Calculated properties

magnesium mercury tin arsenide (MgHgSn₂As₄) (I-4, no. 82) by r2SCAN => Γ-point frequency of the computational cell's topmost phonon branch 287.3 cm-1, mixing energy relative to HgSnAs₂ and MgSnAs₂ in the I-42d structure 2.591 meV atom⁻¹
Ag₂SiSe₃ (Cmc2₁, no. 36) by HSE06 => Γ-point frequency of the computational cell's topmost phonon branch 458.5 cm-1